Calculations on monoclinic Co₃Te₄ [C2/m, #12] with r²SCAN yield a bulk modulus of 67 GPa.

Calculations on cubic CuAlCr₄Se₈ [F4̄3m, #216] with r²SCAN yield a bulk modulus of 80 GPa.

With r²SCAN+rVV10, we obtain for rhombohedral CaThP₂ [R3̄m, #166] a bulk modulus of 75 GPa.

With r²SCAN, we obtain for Ti2TaPt3 [Imma] a bulk modulus of 226 GPa.

Calculations on hexagonal Y₃Mg₃CuGe₂ [P6̄2m, #189] with r²SCAN yield a bulk modulus of 72 GPa.

With r²SCAN, we obtain for orthorhombic TiRuRhIr [Pmmm, #47] a bulk modulus of 280 GPa.

With r²SCAN, we obtain for cubic ErGa₃ [Pm3̄m, #221] a bulk modulus of 77 GPa.

Calculations on tetragonal Zr₃P [P4₂/n, #86] with r²SCAN yield a bulk modulus of 129 GPa.